First-principles data

Crystal & Space group & System & Theory & Remark & Result \\
\hline
La3Ga2AlO9 & No. 164 & electrons as charge carriers & HSE06 + spin-orbit coupling & - & Seebeck coefficient S at room temperature and doping concentration 1e+18 cm⁻³ -460 uV/K; Seebeck coefficient S at room temperature and doping concentration 1e+19 cm⁻³ -265 uV/K; Seebeck coefficient S at room temperature and doping concentration 1e+20 cm⁻³ -98 uV/K; Seebeck coefficient S at room temperature and doping concentration 1e+21 cm⁻³ -18 uV/K \\
MgMn2O8 & No. 164 & - & r2SCAN and r2SCAN+rVV10 & has imaginary modes & optical permittivity ε_opt 3.51; refractive index (RI) 1.87; optical birefringence 0.083; optical reflectivity at photon energies below Eg 0.093; clamped-ion polarisability 15.6 Å³ per formula unit; maximum polar LO phonon wavenumber 1065 cm⁻¹ \\
La2TiS5 & Pnma & - & r²SCAN & - & lattice vibrational free energy at 50 K 37 meV per atom; lattice vibrational free energy at 100 K 34 meV per atom; lattice vibrational free energy at 200 K 18 meV per atom; lattice vibrational free energy at 298 K -7 meV per atom; lattice vibrational free energy at 600 K -129 meV per atom; lattice vibrational free energy at 1000 K -348 meV per atom \\
NiTeO4 & No. 14 & - & r2SCAN+U & - & mean phonon frequency ⟨ω⟩ for Ni atoms 222 cm⁻¹; mean phonon frequency ⟨ω⟩ for Te atoms 256 cm⁻¹; mean phonon frequency ⟨ω⟩ for O atoms 473 cm⁻¹ \\
Sr3SnSe4 & No. 25 & p-type carriers & r2SCAN + spin-orbit coupling & The undoped crystal's own electrons and holes change the coefficient by 10 μV/K or more up to 10¹⁸ per cm³ at 900 K, and the second set's often at heavier doping and lower temperature too. Those values hang on the gap, and on giving electrons and holes the same relaxation time. r2SCAN usually makes a gap too narrow. HSE06 gives these bands a gap of 0.98 eV & maximum power factor divided by relaxation time at room temperature 4.6 ×10¹⁰ W/(m K² s); maximum power factor divided by relaxation time at 600 K 12 ×10¹⁰ W/(m K² s); maximum power factor divided by relaxation time at 900 K 21 ×10¹⁰ W/(m K² s) \\
BiPd2O4 & No. 2 & electrons as charge carriers & HSE06 + spin-orbit coupling & - & Seebeck coefficient S at room temperature and doping concentration 1e+18 cm⁻³ -614 uV/K; Seebeck coefficient S at room temperature and doping concentration 1e+19 cm⁻³ -417 uV/K; Seebeck coefficient S at room temperature and doping concentration 1e+20 cm⁻³ -224 uV/K; Seebeck coefficient S at room temperature and doping concentration 1e+21 cm⁻³ -76 uV/K \\
tricalcium tungstate & No. 12 & electrons as charge carriers & HSE06 + spin-orbit coupling & - & maximum power factor divided by relaxation time at room temperature 13 ×10¹⁰ W/(m K² s); maximum power factor divided by relaxation time at 600 K 28 ×10¹⁰ W/(m K² s); maximum power factor divided by relaxation time at 900 K 37 ×10¹⁰ W/(m K² s) \\
BaDyCuTe3 & No. 63 & - & r2SCAN+rVV10 & - & maximum phonon wavenumber 173 cm⁻¹; highest LO phonon frequency at Γ 173 cm⁻¹; average phonon frequency ⟨ω⟩ 98 cm⁻¹; Debye temperature θD from the average phonon frequency 188 K; width of the widest forbidden frequency range between phonon bands 0 cm⁻¹; ZPE 18.2 meV per atom \\